We ran PBEsol ΔSCF on r2SCAN+rVV10 geometries on a surface O atom (bonded to 2 Hf, and to Nb of the adsorbate; 0.6 Å below the adsorbate-free surface's top heavy atom) beside intact adsorbed NbCl5 on (1̄11)-oriented monoclinic HfO₂ after surface hydroxylation (2.3 × 10¹⁴ terminal and 2.3 × 10¹⁴ bridging OH groups/cm²) (adsorption density 0.76 nm⁻²) (remark: its lab check passed, but had no case like this; a bond of the surface opens) and found that its EB(O 1s) (adsorbate-free surface E_vac = 0, calibrated to one experimental line) is 536.03 eV and its O 1s relative binding energy (substrate line set to zero) is 0.69 eV.